crystal; space group; theory; result
cubic CsBH4; F-43m; HSE06; computed smallest direct gap 6.927 eV
ZnAgRhH6; F-43m; HSE06; computed band gap 2.49 eV